First-principles data

Task: estimate the r²SCAN result for a (210) slab of orthorhombic Pt2Ge3 [Pnma, No. 62].
Answer: surface energy 1.15 J/m²

Task: estimate the Boltzmann equation in r²SCAN result for CdInPSe [R3m].
Answer: share of the lattice thermal conductivity that is tunnelling between modes at 300 K by the Boltzmann equation in r2SCAN 0.00 %, ratio of the best direction's lattice thermal conductivity to the worst's at 300 K by the Boltzmann equation in r2SCAN 1.14, lattice thermal conductivity in its worst direction at 300 K by the Boltzmann equation in r2SCAN 9.68 W/(m K), mean width of the phonons, as a share of their frequency, at 300 K by the Boltzmann equation in r2SCAN 1.40 % and mean lattice thermal conductivity in r2SCAN at 300 K 10.6 W/(m K)

Task: estimate the r²SCANh result for spinel ZnGa2O4 [Fd-3m, No. 227].
Answer: calculated least direct gap 4.41 eV, calculated band gap with spin-orbit coupling 4.22 eV, density 6.24 g/cm³ and energy above competing phases -55 meV/atom
In the lab, it shows a density of 6.17 g/cm³ (spinel, single crystal).

Q: What does r²SCAN give for the (116) surface of Sc2InSn3 [I41/amd]?
A: The surface energy is 0.87 J/m².

Task: estimate the Boltzmann equation in r²SCAN+rVV10, with Cs's mass set to 39.1 result for rhombohedral Cs2RbAg3P2 [R-3m, No. 166] (temperature: 300, mass of: Cs, mass: 39.1).
Answer: share of the lattice thermal conductivity that is tunnelling between modes at 300 K by the Boltzmann equation in r2SCAN, with one element's mass changed 22.82 %, share of the heat-carrying phonons' scattering that is by four-phonon collisions at 300 K by the Boltzmann equation in r2SCAN, with one element's mass changed 27.9 %, free path beyond which half of the heat is carried at 300 K by the Boltzmann equation in r2SCAN, with one element's mass changed 5.3 nm, lattice thermal conductivity along a at 300 K by the Boltzmann equation in r2SCAN, with one element's mass changed 0.52 W/(m K), lattice thermal conductivity along b at 300 K by the Boltzmann equation in r2SCAN, with one element's mass changed 0.52 W/(m K) and lattice thermal conductivity along c at 300 K by the Boltzmann equation in r2SCAN, with one element's mass changed 0.46 W/(m K)

Q: What does r²SCAN give for monoclinic Ba2TiO4?
A: The electronic permittivity is 3.64, the lowest optical vibration at Γ is 47 cm⁻¹, the highest vibration at Γ, with the longitudinal shift is 825 cm⁻¹ and the mean frequency of the polar vibrations is 129 cm⁻¹.

Q: What does an optimally tuned hybrid with spin-orbit coupling give for orthorhombic CsCuZrSe3 [Cmcm, No. 63]?
A: The calculated band gap is 1.29 eV.

Task: estimate the r²SCAN result for Ag2CdGeS4 [Pmn21].
Answer: lattice thermal conductivity along a at 300 K by the Boltzmann equation in r2SCAN 0.81 W/(m K), lattice thermal conductivity along b at 300 K by the Boltzmann equation in r2SCAN 0.59 W/(m K), lattice thermal conductivity along c at 300 K by the Boltzmann equation in r2SCAN 0.67 W/(m K), free path beyond which half of the heat is carried at 300 K by the Boltzmann equation in r2SCAN 21.1 nm, mean lattice thermal conductivity with one isotope of each element at 300 K by the Boltzmann equation in r2SCAN 0.70 W/(m K) and share of the heat-carrying phonons' scattering that is by four-phonon collisions at 300 K by the Boltzmann equation in r2SCAN 32.0 %